Simulation summary

Crystal & Space group & Case & Theory & Remark & Result \\
\hline
TaNb6Ag & Pm-3 & - & HSE06 hybrid DFT & doubtful: the average over energy may be far from the value at the Fermi level itself, and can even change the other way & density of states within about 0.2 eV of the Fermi level 1.164 states/eV per atom \\
orthorhombic SnAuSb$_{2}$ & Cmmm & at 0.5 GPa & r2SCAN meta-GGA & doubtful & density of states within about 0.2 eV of the Fermi level 0.430 states/eV per atom \\
hexagonal close-packed lutetium & - & +3% biaxial strain in the (11-20) plane & HSE06 hybrid DFT & - & density of states within about 0.2 eV of the Fermi level 1.617 states/eV per atom; mean Fermi velocity 3.112 10⁵ m/s; energy relative to the unstrained cell 11.25 meV/atom; mean in-plane stress, positive in tension 2.051 GPa \\
trigonal AlNbN$_{2}$ & P3m1 & - & DFT-LDA & - & density of states within about 0.2 eV of the Fermi level 0.441 states/eV per atom; mean Fermi velocity 3.093 10⁵ m/s \\
rhombohedral InSbTe$_{3}$ & R3m & - & vdW-DF-cx & - & density of states within about 0.2 eV of the Fermi level 0.095 states/eV per atom \\
tetragonal Pd$_{3}$Ti & I4/mmm & - & r2SCAN meta-GGA & - & density of states within about 0.2 eV of the Fermi level 0.463 states/eV per atom; mean Fermi velocity 3.884 10⁵ m/s; Drude plasma energy (mean over directions) 3.993 eV; Drude plasma energy (in the basal plane) 3.764 eV; Drude plasma energy (along c) 4.415 eV; resistivity times mean free path, ρλ (mean over directions) 16.09 10⁻¹⁶ Ω m² \\
Nb6Mo & C2/m & - & r2SCAN meta-GGA & - & density of states within about 0.2 eV of the Fermi level 1.180 states/eV per atom \\
Ir5Al4Ge & P4/mmm & - & v2-sregTM & doubtful & density of states within about 0.2 eV of the Fermi level 0.324 states/eV per atom \\